r2SCANh gives Bi2O5Sr2 (space group Pnma) (geometry optimized with r2SCAN) a calculated least direct gap of 3.32 eV.